Simulation summary

## amorphous In2O3, O atom (bonded to 4 In; 3.74 Å from the defect) at interstitial H (charge -1; as a hydroxyl; nearest metals In at 2.3 Å, In at 2.6 Å, In at 2.7 Å, In at 2.8 Å and In at 3.0 Å)
DFT (r2SCAN) results
remark: not checked against measurements; a learned potential made the glass; it may ionize in a larger cell; metals trap two of the electrons, and in HSE06 such forms are almost never as stable as charge +1; includes a lasting rearrangement of the glass; without the cell's charged background, about 0.2 eV higher per unit of positive charge; with the core hole its sign may differ
O 1s BE shift (initial state only) vs. mean O BE of the defect-free film: -0.34 eV
initial-state O 1s core-level binding energy shift relative to the same atom in the defect-free structure: -0.86 eV

## the gas-phase dissociation IrCl2(NH2) → IrCl(NH2) + Cl
ωB97M-V//ωB97X-D3(BJ) results
remark: not checked against measurements; includes a large, rough spin-orbit shift; a ground state's spin is unsure
bond dissociation energy D_0: 3.09 eV

## Ir [Fm-3m, No. 225], stretched equally in all directions within (100), thickness unconstrained
RPBE results
remark: not checked against measurements; in r2SCAN an instability sets in before the peak
theoretical strength σ$_{th}$ under biaxial loading (first maximum of true stress vs. strain): 34.5 GPa
nominal equibiaxial strain at the stress maximum: 11.1 %

## wurtzite GaN [P63mc], vacancy of Ga next to interstitial H, charge +1, spin 3/2, about Cs symmetry, nucleus: Ga with 4 N at 1.93 to 1.95 Å, 1.94 Å from the atom with the most spin
hybrid DFT (HSE06) results
remark: a state with opposed spins is lower; the ground state is unsure
e²qQ/h for ⁶⁹Ga: 13.1 MHz
nuclear quadrupole coupling asymmetry η: 0.08
Voronoi atomic spin population ρ: -0.005 electrons
l = 0 projected spin population in the atom's PAW sphere: -0.006 electrons
PAW-sphere p spin population of the atom: -0.011 electrons
d-projected spin magnetization within the atom's PAW sphere: 0.009 electrons

## gaseous MoF3⁻, quintet, anion of: molybdenum trifluoride
ωB97M-V//ωB97X-D3(BJ) results
remark: the singlet is spin-contaminated, so the true gap may differ much; a ground state's spin is unsure
electronic energy of the S = 0 state relative to the S = 2 state: 0.46 eV

## InGaZnO$_{4}$ (amorphous, low density, 4.75 g/cm³), O atom (bonded to 2 Ga and 1 Zn; 3.03 Å from the defect) at interstitial H (charge -1; as H on metal; nearest metals In at 1.7 Å, Ga at 2.8 Å, Ga at 3.5 Å and Zn at 3.7 Å)
DFT (r2SCAN) results
remark: such values missed their lab check; a learned potential made the glass; usually not the lowest form at this charge
electric quadrupole coupling constant C_Q of the O-17 nucleus: 5.91 MHz
asymmetry parameter of the nuclear quadrupole interaction: 0.87

## α-cristobalite SiO$_{2}$(101) surface with 4.9 Si-H groups per nm², reaction Si-H* + SiMe3(NMe2) → Si-NMe2* + SiHMe3 (SiMe3(NMe2) = (dimethylamino)trimethylsilane), A = 1.63 nm² per cell
ωB97M-V//r2SCAN+rVV10 results
remark: not checked against measurements
reaction energy from the separated reactants to the adsorbed products: -0.70 eV
ΔE$_{r}$ for non-interacting reactants going to non-interacting products: -0.32 eV
gaseous product desorption energy: 0.37 eV

## a free-standing (100) film of 8 cation layers cut from rock salt (Fm-3m) MgO, 2×2 cell, with 5 H2O taken up on each face per 35 Å² cell
LDA on r2SCAN+rVV10 geometries results
remark: the same calculation in r2SCAN+rVV10 missed its lab check
γ$_{surf}$ (mean of both faces, relative to the crystal and free H2O at 0 K): -1.72 J/m²
average adsorption energy E$_{ads}$ per H$_{2}$O molecule, referenced to the clean slab (negative if favourable): -1.277 eV

## an interstitial H2 molecule in amorphous In-Ga oxide (In:Ga = 1:5), mean over sites beside voids, Fermi level at the conduction band minimum, against H2 gas
HSE06 (relaxed in HSE06) results
remark: a learned potential made the glass; not checked against measurements
ΔE$_{f}$ of undissociated H$_{2}$ in the 0 charge state: 0.27 eV

## the hcp Ru(0001) / 4 atomic planes of fcc Al(111) / hcp Ru(0001) junction, listed from the bottom up, strained by up to 2.8%, close-packed rows parallel
DFT-PBEsol results
remark: the same calculation in r2SCAN missed its lab check; an idealized interface
Al/upper Ru interface work of adhesion: 4.95 J/m²

## gas-phase cleavage of MoH(CO)$_{5}$⁺ into MoH(CO)$_{4}$ and CO with charge retention on CO
ωB97M-V//ωB97X-D3(BJ) results
remark: not checked against measurements
fragmentation energy at 0 K: 8.49 eV

## gaseous RuH2(PF3)3⁻, doublet, anion of: dihydridotris(trifluorophosphine)ruthenium
ωB97X-D3(BJ) results
ZPE: 1.232 eV